DFT results

crystal	symmetry	case	functional	remark	substitutional energy [eV]
tetragonal Ru2Cu3Al5	P4/mmm	zinc-for-aluminum substitution (next to 6 Al and 8 Ru), site fraction 1/20	r²SCAN	doubtful	1.58
orthorhombic tungstic oxide	Pmmn	niobium-for-tungsten substitution, (100)-oriented, in-plane biaxial strain of -1%, 1 of 8 sites doped	DFT-LDA	doubtful: it includes the strain energy of another functional's geometry	0.67
cubic metallic lithium	Im-3m	silver on a lattice site, site fraction 1/54	DFT-LDA	doubtful: it includes the strain energy of another functional's geometry	-0.49
Hf3Ti2N5	C2/m	O substituting for N (site 1 of 3), 1 in 15	GGA-PBE	-	-1.34
AlB2-type YB2	P6/mmm	C substituting for B, 1 in 16	MACE-MPA-0 (machine-learned potential)	-	0.48
stannite-type Cu2HgSiTe4	-	boron-for-silicon substitution, site fraction 1/4	r²SCAN	-	1.10
triclinic silicon(IV) oxide	P1	aluminum-for-silicon substitution (site 2 of 4), site fraction 1/8	MACE-MPA-0 (machine-learned potential)	-	1.48
rhombohedral CoNiGe2Si2	R3m	aluminum-for-cobalt substitution, site fraction 1/4	RPBE	doubtful	2.12
Ga4P3As	P-4m2	Zn substituting for Ga (next to 2 As and 2 P), 1 in 16	DFT-LDA	-	0.73
cubic KBi2	Fd-3m	cesium-for-potassium substitution, site fraction 1/8	LAK	doubtful: it includes the strain energy of another functional's geometry	0.02
2H-PbI2	P-3m1	Sb substituting for Pb, under -0.75% of biaxial strain in the (0001) plane, 1 in 9	PBEsol+D3(BJ)	doubtful: it includes the strain energy of another functional's geometry	2.22
PaIr3	P4/mmm	Ni substituting for Ir (site 2 of 2), under +2.4% of biaxial strain in the (001) plane, 1 in 24	PET-OMat-S (machine-learned potential)	-	0.62
Mg2GeSiN4	Pc	S substituting for N (site 1 of 4), 1 in 16	DFT-LDA	-	3.39
thortveitite-type scandium pyrosilicate	-	titanium-for-scandium substitution, site fraction 1/10	MACE-MPA-0 (machine-learned potential)	-	1.69
Al3InN4	P-43m	Cd substituting for In, 1 in 4	GGA-PBE	-	2.40
trigonal Hf2Si3C5	P3m1	phosphorus-for-carbon substitution (site 5 of 5), site fraction 1/15	GGA-PBE	doubtful: it includes the strain energy of another functional's geometry	0.09